Calculated properties

tetragonal barium titanate, Sc incorporated on the Ti sublattice (Sc_Ti) | r2SCAN (remark: the perfect host is probably unstable at 0 K; this charge state isn't settled) | d_min(Sc–O), q = 0 2.07 Å | Δr(Sc) from the lattice site, q = 0 0.06 Å